formula & symmetry & case & functional & remark & result & experimental value \\
\hline
NiAs-type SnIr & - & at 1.5 gigapascals & optB86b-vdW & - & D(E) averaged from about 0.2 eV below to about 0.2 eV above E$_{F}$ 0.387 states/eV per atom; average electron speed at the Fermi level 7.851 10⁵ m/s & - \\
PdGe & P4/nmm & - & BLYP & - & D(E) averaged from about 0.2 eV below to about 0.2 eV above E$_{F}$ 0.262 states/eV per atom; average electron speed at the Fermi level 7.114 10⁵ m/s & - \\
Mo$_{9}$W$_{2}$Nb & Immm & -1.5% (010) biaxial strain & r2SCAN & without LO-TO splitting & ω$_{max}$(Γ) 278 cm-1 & - \\
Ga$_{5}$P$_{2}$As$_{3}$ & I$\bar{4}$m2 & - & GFN1-xTB (tight binding) & - & lowest optical phonon frequency at Γ (imaginary shown as negative) 53.28 cm-1 & - \\
HfAuAgZn & F-43m & on the lattice of HfAuCuZn & HSE06 & without LO-TO splitting & ω$_{max}$(Γ) 166 cm-1 & - \\
CaSrPBr & R3m & fixed SrCaAsBr cell & r2SCAN & - & average distance from each atom to its closest neighbor 3.035 angstrom; average P-site bond length (6 nearest neighbors) 2.957 angstrom & - \\
Al$_{3}$LiTi$_{2}$ & Cmmm & - & PET-OMat-S (machine-learned potential) & - & heat of formation -0.30 eV atom⁻¹ & - \\
ScAgCuZn & F-43m & - & PET-MAD-S 1.6 (machine-learned potential) & - & G$_{VRH}$ 19.69 GPa; modulus of elasticity (Hill average) 55.17 GPa; elastic tensor component C$_{11}$ 102.2 GPa; elastic tensor component C$_{12}$ 87.76 GPa; elastic tensor component C$_{44}$ 37.49 GPa; isotropic Poisson ratio (VRH) 0.401 & - \\
La3AlO & Pm-3m & - & r2SCAN+D3(BJ) & - & D(E) averaged from about 0.2 eV below to about 0.2 eV above E$_{F}$ 0.586 states/eV per atom & - \\
RhCaSi & P4/nmm & - & vdW-DF-cx & - & heat of formation -0.84 eV atom⁻¹ & - \\
monoclinic As2Se3 & P21/c & -2% uniaxial strain along [001] & rVV10 & - & calculated minimum direct energy gap 1.245 eV & unstrained As2Se3 (phase not stated): smallest direct gap = 2.0 eV (single crystal, 300 K, optical absorption) \\
Sn$_{4}$Ga$_{2}$Pt$_{2}$SrBa & Amm2 & - & PBEsol & - & D(E) averaged from about 0.2 eV below to about 0.2 eV above E$_{F}$ 0.322 states/eV per atom & - \\
KAcSe$_{2}$ & R$\bar{3}$m & -3% (0001) biaxial strain & PBEsol & without LO-TO splitting & ω$_{max}$(Γ) 155 cm-1 & - \\
AgCaSI & R$\bar{3}$m & - & SCAN & doubtful: it includes the strain energy of another functional's geometry & heat of formation -1.38 eV atom⁻¹ & - \\
CsRbNa2Cd2O4 & Cm & - & r2SCAN & - & heat of formation -1.29 eV atom⁻¹ & - \\
AlTi$_{2}$ZrB & P4/mmm & - & HSE06 & - & elastic tensor component C$_{33}$ 336.6 GPa; elastic tensor component C$_{44}$ 81.13 GPa; isotropic Poisson ratio (VRH) 0.193; longitudinal sound velocity v$_{l}$ (polycrystalline) 7.881 km/s; transverse acoustic velocity v$_{T}$ in polycrystalline form 4.863 km/s; θ$_{D}$ from the mean sound velocity 625.4 K & - \\